HSE06 ΔSCF on r2SCAN+rVV10 geometries gives a surface O atom (bonded to H and 2 Hf; accepting an H bond from O, donating an H bond to O; 0.4 Å below the adsorbate-free surface's top heavy atom) beside reacted hexafluoroacetylacetone (enol) (split into C5HF6O2 (on Hf) and H (on O)) on aminated m-HfO2(001) with 3.8 bridging NH2/nm² and 3.8 bridging OH/nm² (θ = 0.95 nm⁻²) (remark: its lab check passed, but had no case like this; the surface is metastable, as it has a lower form; other products may be lower) a core-level O 1s binding energy (from the vacuum level of the adsorbate-free surface, calibrated to one measured line) of 535.91 eV and a core-level O 1s binding-energy shift (relative to the substrate's own line) of 1.21 eV.